Simulation summary

LDA predicts that rhombohedral K$_3$Ag$_3$SbAs [R3m] (at 6 GPa) has a photon energy at which the absorption coefficient reaches 10 μm⁻¹ of 1.490 eV, a 589 nm reflectivity of 48.87 %, a n at 589 nm of 4.082, an imaginary part of the refractive index at 589 nm of 2.472, a n at 193 nm of 1.233 and an imaginary part of the refractive index at 193 nm of 1.228. rev-vdW-DF2 predicts that ε-MoO$_3$ (+3% shear strain between [100] and [010]) has a photon energy at which the absorption coefficient reaches 10 μm⁻¹ of 2.898 eV, a 589 nm reflectivity of 23.42 %, a n at 589 nm of 2.875, an imaginary part of the refractive index at 589 nm of 0.000, a n at 193 nm of 1.834 and an imaginary part of the refractive index at 193 nm of 0.955. When unstrained MoO3 (Pnma) is measured, the refractive index is 2.3. HSE06 gives monoclinic YLuC$_3$N$_6$ [Cm] a photon energy at which the absorption coefficient reaches 10 μm⁻¹ of 4.981 eV, a 589 nm reflectivity of 13.10 %, a n at 589 nm of 2.134, an imaginary part of the refractive index at 589 nm of 0.000, a n at 193 nm of 2.536 and an imaginary part of the refractive index at 193 nm of 1.093. HSE06 gives trigonal SrBi$_2$O$_6$ [P$\bar{3}$1m] (+1% uniaxial strain along [11-20]) a photon energy at which the absorption coefficient reaches 10 μm⁻¹ of 3.444 eV, a 589 nm reflectivity of 12.51 %, a n at 589 nm of 2.094, an imaginary part of the refractive index at 589 nm of 0.000, a n at 193 nm of 2.001 and an imaginary part of the refractive index at 193 nm of 0.591. mBJ gives double perovskite Ba$_2$YSbO$_6$ a photon energy at which the absorption coefficient reaches 10 μm⁻¹ of 6.218 eV, a 589 nm reflectivity of 9.884 %, a n at 589 nm of 1.917, an imaginary part of the refractive index at 589 nm of 0.000, a n at 193 nm of 2.714 and an imaginary part of the refractive index at 193 nm of 0.290. MS1 predicts that orthorhombic ScSeCl [Pmmn] has a photon energy at which the absorption coefficient reaches 10 μm⁻¹ of 2.917 eV, a 589 nm reflectivity of 21.06 %, a n at 589 nm of 2.696, an imaginary part of the refractive index at 589 nm of 0.002, a n at 193 nm of 1.511 and an imaginary part of the refractive index at 193 nm of 1.439. r2SCAN+D3(BJ) gives monoclinic SO$_3$ [P2$_1$/c] (+4.5% shear strain between [001] and [010]) a photon energy at which the absorption coefficient reaches 10 μm⁻¹ of 7.169 eV, a 589 nm reflectivity of 6.663 %, a n at 589 nm of 1.696, an imaginary part of the refractive index at 589 nm of 0.000, a n at 193 nm of 2.012 and an imaginary part of the refractive index at 193 nm of 0.001. PBEsol predicts that monoclinic Pb$_3$HgSSe$_3$ [Pm] (on the lattice of Cd3HgSSe3) has a photon energy at which the absorption coefficient reaches 10 μm⁻¹ of 1.268 eV, a 589 nm reflectivity of 44.38 %, a n at 589 nm of 4.383, an imaginary part of the refractive index at 589 nm of 1.595, a n at 193 nm of 1.035 and an imaginary part of the refractive index at 193 nm of 1.873. HSE06 gives KBaHgSb [F-43m] a photon energy at which the absorption coefficient reaches 10 μm⁻¹ of 1.583 eV, a 589 nm reflectivity of 40.13 %, a n at 589 nm of 3.831, a n at 193 nm of 1.725 and an imaginary part of the refractive index at 193 nm of 1.890. r2SCAN gives MgTiN2 [I41/amd] a photon energy at which the absorption coefficient reaches 10 μm⁻¹ of 1.985 eV, a 589 nm reflectivity of 41.79 %, a n at 589 nm of 4.516, an imaginary part of the refractive index at 589 nm of 0.780, a n at 193 nm of 1.907 and an imaginary part of the refractive index at 193 nm of 1.551. TASK gives monoclinic Rb$_2$PbCd$_2$Se$_4$ [C2/m] (at 2 GPa) a photon energy at which the absorption coefficient reaches 10 μm⁻¹ of 3.675 eV, a 589 nm reflectivity of 16.99 %, a n at 589 nm of 2.403, an imaginary part of the refractive index at 589 nm of 0.000, a n at 193 nm of 1.486 and an imaginary part of the refractive index at 193 nm of 1.384. SCAN0 predicts that monoclinic SrGe$_3$Te$_4$ [Pm] has a photon energy at which the absorption coefficient reaches 10 μm⁻¹ of 1.980 eV, a 589 nm reflectivity of 44.84 %, a n at 589 nm of 4.890, an imaginary part of the refractive index at 589 nm of 0.876, a n at 193 nm of 1.421 and an imaginary part of the refractive index at 193 nm of 2.285. HSE06 gives BaTiAs2O8 [C2/m] a photon energy at which the absorption coefficient reaches 10 μm⁻¹ of 5.211 eV, a 589 nm reflectivity of 8.258 %, a n at 589 nm of 1.806, an imaginary part of the refractive index at 589 nm of 0.000, a n at 193 nm of 1.868 and an imaginary part of the refractive index at 193 nm of 0.388. PBE0 gives NaGaTe2 [P-4m2, tetragonal] ((001) plane strained biaxially by +1%) a photon energy at which the absorption coefficient reaches 10 μm⁻¹ of 3.443 eV, a 589 nm reflectivity of 19.20 %, a n at 589 nm of 2.555, an imaginary part of the refractive index at 589 nm of 0.104, a n at 193 nm of 2.448 and an imaginary part of the refractive index at 193 nm of 1.613. HSE06 predicts that LuScC3N6 [R3] has a photon energy at which the absorption coefficient reaches 10 μm⁻¹ of 4.645 eV, a 589 nm reflectivity of 10.81 %, a n at 589 nm of 1.980, an imaginary part of the refractive index at 589 nm of 0.000, a n at 193 nm of 2.053 and an imaginary part of the refractive index at 193 nm of 1.027. HSE06+D3(BJ) gives trigonal HfS$_2$O$_6$ [P$\bar{3}$m1] a photon energy at which the absorption coefficient reaches 10 μm⁻¹ of 6.445 eV, a 589 nm reflectivity of 7.964 %, a n at 589 nm of 1.786, an imaginary part of the refractive index at 589 nm of 0.000, a n at 193 nm of 2.458 and an imaginary part of the refractive index at 193 nm of 0.134. r2SCAN+rVV10 predicts that beta-SnS (+1.6% uniaxial strain along [010]) has a photon energy at which the absorption coefficient reaches 10 μm⁻¹ of 1.521 eV, a 589 nm reflectivity of 48.33 %, a n at 589 nm of 5.031, an imaginary part of the refractive index at 589 nm of 1.605, a n at 193 nm of 1.269 and an imaginary part of the refractive index at 193 nm of 2.091. In the lab, unstrained SnS (orthorhombic) shows a refractive index of 3.6 (single crystal, infrared, extrapolated to zero wavelength, excluding lattice and free-carrier parts, infrared reflection). r2SCAN predicts that monoclinic Ba$_2$GeS$_3$ [C2/c] has a photon energy at which the absorption coefficient reaches 10 μm⁻¹ of 3.044 eV, a 589 nm reflectivity of 22.02 %, a n at 589 nm of 2.768, an imaginary part of the refractive index at 589 nm of 0.000 and an imaginary part of the refractive index at 193 nm of 1.248. LAK predicts that orthorhombic N [Immm] has a photon energy at which the absorption coefficient reaches 10 μm⁻¹ of 8.764 eV, a 589 nm reflectivity of 2.579 %, a n at 589 nm of 1.383, an imaginary part of the refractive index at 589 nm of 0.000, a n at 193 nm of 1.505 and an imaginary part of the refractive index at 193 nm of 0.000. In experiments on N2 (solid), the refractive index is 1.22 (4 K). r2SCAN predicts that LiGa2PSe2 [I-4m2] has a photon energy at which the absorption coefficient reaches 10 μm⁻¹ of 3.052 eV, a 589 nm reflectivity of 23.91 %, a n at 589 nm of 2.911, an imaginary part of the refractive index at 589 nm of 0.082, a n at 193 nm of 2.085 and an imaginary part of the refractive index at 193 nm of 2.208. LC-ωPBE predicts that CaTiCl6 [R-3] has a photon energy at which the absorption coefficient reaches 10 μm⁻¹ of 8.548 eV, a 589 nm reflectivity of 6.914 %, a n at 589 nm of 1.714, an imaginary part of the refractive index at 589 nm of 0.000, a n at 193 nm of 1.899 and an imaginary part of the refractive index at 193 nm of 0.000. GW (G₀W₀@r2SCAN) predicts that In3Ga4AlAs8 [Pm] has a photon energy at which the absorption coefficient reaches 10 μm⁻¹ of 2.553 eV, a 589 nm reflectivity of 32.02 %, a n at 589 nm of 3.591, an imaginary part of the refractive index at 589 nm of 0.226, a n at 193 nm of 1.655 and an imaginary part of the refractive index at 193 nm of 2.885. PBEsol predicts that zircon ScVO$_4$ has a photon energy at which the absorption coefficient reaches 10 μm⁻¹ of 3.507 eV, a 589 nm reflectivity of 19.47 %, a n at 589 nm of 2.579, an imaginary part of the refractive index at 589 nm of 0.000, a n at 193 nm of 2.670 and an imaginary part of the refractive index at 193 nm of 1.756. TASK gives orthorhombic CrSi$_2$ [Fddd] (+1.12% shear strain between [010] and [100]) a photon energy at which the absorption coefficient reaches 10 μm⁻¹ of 1.126 eV, a 589 nm reflectivity of 51.12 %, a n at 589 nm of 4.869, an imaginary part of the refractive index at 589 nm of 2.323, a n at 193 nm of 2.980 and an imaginary part of the refractive index at 193 nm of 3.287. Experiment gives CrSi2 (P6222) a refractive index of 5.462 (at 1549.8 nm, polycrystalline film). GW (G₀W₀@PBE) predicts that GeAsS3 [C2/m] has a photon energy at which the absorption coefficient reaches 10 μm⁻¹ of 2.754 eV, a 589 nm reflectivity of 29.31 %, a n at 589 nm of 3.361, a n at 193 nm of 1.842 and an imaginary part of the refractive index at 193 nm of 2.053. In experiments on GeAsS3 (amorphous), the refractive index is 2.3 (at 632.8 nm, after light exposure, film under 100 nm thick, spectrophotometry). HSE06 gives tetragonal Mg$_2$SnSiN$_4$ [I$\bar{4}$2m] (+1% uniaxial strain along [001]) a photon energy at which the absorption coefficient reaches 10 μm⁻¹ of 4.727 eV, a 589 nm reflectivity of 13.40 %, a n at 589 nm of 2.155, an imaginary part of the refractive index at 589 nm of 0.000, a n at 193 nm of 2.460 and an imaginary part of the refractive index at 193 nm of 1.071. M08-SO gives monoclinic CdSnSi$_2$O$_7$ [C2] a photon energy at which the absorption coefficient reaches 10 μm⁻¹ of 9.222 eV, a 589 nm reflectivity of 5.097 %, a n at 589 nm of 1.583, an imaginary part of the refractive index at 589 nm of 0.000, a n at 193 nm of 1.678 and an imaginary part of the refractive index at 193 nm of 0.000. r2SCAN predicts that monoclinic Ag$_2$YAsO$_4$ [P2/m] has a photon energy at which the absorption coefficient reaches 10 μm⁻¹ of 1.959 eV, a 589 nm reflectivity of 32.90 %, a n at 589 nm of 3.321, an imaginary part of the refractive index at 589 nm of 1.061, a n at 193 nm of 1.870 and an imaginary part of the refractive index at 193 nm of 1.426. r2SCAN+D3(BJ) gives triclinic S [P$\bar{1}$] (at 1 GPa) a photon energy at which the absorption coefficient reaches 10 μm⁻¹ of 2.892 eV, a 589 nm reflectivity of 20.52 %, a n at 589 nm of 2.656, an imaginary part of the refractive index at 589 nm of 0.000, a n at 193 nm of 1.911 and an imaginary part of the refractive index at 193 nm of 0.883. When S (Fddd) at ambient pressure is measured, the refractive index is 2.038 (native sulphur). revTPSS predicts that beta-CsSnBr$_3$ has a photon energy at which the absorption coefficient reaches 10 μm⁻¹ of 2.029 eV, a 589 nm reflectivity of 22.70 %, a n at 589 nm of 2.694, an imaginary part of the refractive index at 589 nm of 0.544, a n at 193 nm of 1.652 and an imaginary part of the refractive index at 193 nm of 0.511. r2SCAN gives triclinic InTeO$_3$H [P$\bar{1}$] a photon energy at which the absorption coefficient reaches 10 μm⁻¹ of 3.610 eV, a 589 nm reflectivity of 14.55 %, a n at 589 nm of 2.233, an imaginary part of the refractive index at 589 nm of 0.001, a n at 193 nm of 2.103 and an imaginary part of the refractive index at 193 nm of 1.311. HSE06 predicts that CdZrSi2O7 [C2] has a photon energy at which the absorption coefficient reaches 10 μm⁻¹ of 6.545 eV, a 589 nm reflectivity of 7.652 %, a n at 589 nm of 1.765, an imaginary part of the refractive index at 589 nm of 0.000, a n at 193 nm of 2.262 and an imaginary part of the refractive index at 193 nm of 0.099.